Calculated properties

[r2SCAN+rVV10//rev-vdW-DF2] SiCl4* → SiCl3* + Cl* step on Co/Si-terminated CoSi(100) carrying 0.6 preadsorbed 1,4-diisopropyl-1,4-diazabutadiene (iPr-dad) ligands per nm², 1.56 nm² cell, iPr-dad: 1,4-diisopropyl-1,4-diazabutadiene (remark: the same calculation in rev-vdW-DF2 missed its lab check on clean surfaces' barriers; any barrier to entering the layer is left out; DFT didn't follow the whole path; the slab's lower magnetic state isn't used): apparent activation energy relative to the gas-phase reactant = -0.47 eV
[rev-vdW-DF2] the reaction N2H4* → NH2NH* + H* on Mo(321) precovered with 3.6 N(CH3)2 per nm², 1.11 nm² cell (remark: this method missed its lab check on clean surfaces' barriers; any barrier to entering the layer is left out): apparent activation energy relative to the gas-phase reactant = -0.71 eV
[RPBE//rev-vdW-DF2] CH3CH2I* → CH2CH2I* + H* on Rh(111) already carrying 5.0 × 10¹⁴ I adatoms/cm², in-plane cell area 1.01 nm²: apparent activation energy relative to the gas-phase reactant = 2.24 eV, difference in gas-referenced transition-state energy between the covered and clean surfaces (covered − clean) = 2.30 eV
[r2SCAN+rVV10//rev-vdW-DF2] Al(C2H5)3* → Al(C2H5)2* + C2H5* on I-precovered (5.2 nm⁻²) Al/Sc-terminated Al3Sc(111), in-plane cell area 1.16 nm² (remark: the same calculation in rev-vdW-DF2 missed its lab check on clean surfaces' barriers; the saddle has no imaginary mode on a rigid slab; any barrier to entering the layer is left out): apparent activation energy relative to the gas-phase reactant = -0.31 eV
[RPBE//rev-vdW-DF2] the reaction SiF3CH3* → CH3* + SiF3* on Si-terminated Mo5Si3(110): apparent activation energy relative to the gas-phase reactant = 2.28 eV
[rev-vdW-DF2] reaction Ir(cod)(Cp)* → Ir(cyclo[CCH2CH2CHCHCH2CH2CH])(Cp)* + H* on Ir(211) precovered with 1.6 (Cp) per nm², 1.82 nm² cell, cod: 1,5-cyclooctadiene (remark: this method missed its lab check on clean surfaces' barriers; the barrier may be far too high, as the path may not begin at the reactant's lowest pose; any barrier to entering the layer is left out): apparent activation energy relative to the gas-phase reactant = -2.24 eV
[rev-vdW-DF2] the reaction NH3* → NH2* + H* on Ru(10-15) precovered with 1.8 acac per nm², 1.69 nm² cell, acac: acetylacetonate (remark: this method missed its lab check on clean surfaces' barriers; any barrier to entering the layer is left out): apparent activation energy relative to the gas-phase reactant = -0.53 eV
[rev-vdW-DF2] reaction Ti(CH3)2Cp2* → Ti(CH2)(CH3)Cp2* + H* on Si-terminated C54-TiSi2(111) precovered with 13.2 H per nm², in-plane cell area 1.82 nm² (remark: this method missed its lab check on clean surfaces' barriers; the layer has a lower arrangement that the search missed; the barrier may be too high, as the path starts above the reactants' lowest state; the surface itself rearranges; counts from the reactant's rearranged layer; the top may be too high, as its layer is in a higher form than the reactant's; the search may have missed a lower arrangement of the layer; may include a further rebuilding of the surface; only an estimate, as no saddle converged): apparent activation energy relative to the gas-phase reactant = 1.44 eV, difference in gas-referenced transition-state energy between the covered and clean surfaces (covered − clean) = 1.63 eV
[RPBE//rev-vdW-DF2] elementary step AlH(CH3)2* → Al(CH3)2* + H* on CoAl(110) (Al/Co termination, CH3 precoverage 6.6 nm⁻²), in-plane cell area 0.91 nm²: apparent activation energy relative to the gas-phase reactant = -0.39 eV, difference in gas-referenced transition-state energy between the covered and clean surfaces (covered − clean) = 1.40 eV
[r2SCAN+rVV10//rev-vdW-DF2] the reaction Ru(chd)(CO)3* → Ru(chd)(CO)2* + CO* on Al-terminated RuAl(100) precovered with 1.9 CH3CH(CH2)CH3 per nm², 1.61 nm² cell, chd: 1,3-cyclohexadiene (remark: the same calculation in rev-vdW-DF2 missed its lab check on clean surfaces' barriers; any barrier to entering the layer is left out; DFT didn't follow the whole path): apparent activation energy relative to the gas-phase reactant = -1.09 eV
[optB88-vdW//rev-vdW-DF2] decomposition of AlH(CH3)2* to Al(CH3)2* + H* over aluminum-terminated Al3Ta(110) with preadsorbed iodine (5.7 atoms/nm²), in-plane cell area 1.4 nm² (remark: the same calculation in rev-vdW-DF2 missed its lab check on clean surfaces' barriers; any barrier to entering the layer is left out): apparent activation energy relative to the gas-phase reactant = -1.11 eV
[rev-vdW-DF2] reaction Si3H8* → SiH3SiHSiH3* + H* on Si-terminated IrSi(011) (axes b < a < c) precovered with 2.5 CH2CHCH2 per nm², in-plane cell area 1.57 nm² (remark: this method missed its lab check on clean surfaces' barriers; the layer rearranges into a higher form than its reference, and a lower one may exist): apparent activation energy relative to the gas-phase reactant = 0.39 eV
[rev-vdW-DF2] SiH3N(CH3)2* → SiH2N(CH3)2* + H* step on a NiSi(111) slab with Ni/Si termination and 1.9 acac per nm² already adsorbed, 1.54 nm² cell, acac: acetylacetonate (remark: this method missed its lab check on clean surfaces' barriers; the saddle has no imaginary mode on a rigid slab): apparent activation energy relative to the gas-phase reactant = -0.13 eV
[RPBE//rev-vdW-DF2] reaction Cu(hfac)(cod)* → Cu(CF3C(O)CC(CF3)O)(cod)* + H* on Al-terminated θ-CuAl2(001) precovered with 1.6 hfac per nm², 1.83 nm² cell, cod: 1,5-cyclooctadiene, hfac: hexafluoroacetylacetonate (remark: the surface itself rearranges; the layer rearranges into a higher form than its reference, and a lower one may exist): apparent activation energy relative to the gas-phase reactant = 2.78 eV
[r2SCAN+rVV10//rev-vdW-DF2] surface reaction SiCl4* → SiCl3* + Cl* over Si-terminated NbSi2(10-12) with a preadsorbed Cl density of 9.1 per nm², in-plane cell area 1.53 nm² (remark: the same calculation in rev-vdW-DF2 missed its lab check on clean surfaces' barriers; the layer has a lower arrangement that the search missed; the barrier may be too high, as the path starts above the reactants' lowest state; the surface itself rearranges; counts from the reactant's rearranged layer; the top may be too high, as its layer is in a higher form than the reactant's; the search may have missed a lower arrangement of the layer; may include a further rebuilding of the surface; the barrier may be too low, as DFT didn't follow the whole path): apparent activation energy relative to the gas-phase reactant = 1.96 eV
[rev-vdW-DF2] reaction Pt(CH3)3(Cp)* → Pt(cyclo[CCHCHCHCH])(CH3)3* + H* on Si-terminated PtSi(011) (axes b < a < c) precovered with 2.5 H per nm², in-plane cell area 1.58 nm² (remark: this method missed its lab check on clean surfaces' barriers; any barrier to entering the layer is left out): apparent activation energy relative to the gas-phase reactant = -0.21 eV